{"formula": "trigonal InAlPBi", "sg": "P3m1", "case": "in the InAlPSb lattice", "xc": "SevenNet-l3i5 (machine-learned potential)", "bulk modulus [GPa]": 55}
{"formula": "TlF", "sg": "P63/mmc", "xc": "r2SCAN", "remark": "doubtful: it includes the strain energy of another functional's geometry", "energy relative to the Pbcm structure [meV/atom]": 108.0}
{"formula": "hexagonal RhCo3", "sg": "P-6m2", "xc": "LDA", "remark": "doubtful: the average over energy may be far from the value at the Fermi level itself, and can even change the other way", "density of states within about 0.2 eV of the Fermi level [states/eV per atom]": 1.297}
{"formula": "rhombohedral C3GeSi10", "sg": "R3m", "xc": "SevenNet-l3i5 (machine-learned potential)", "formation energy [eV per atom]": 0.28}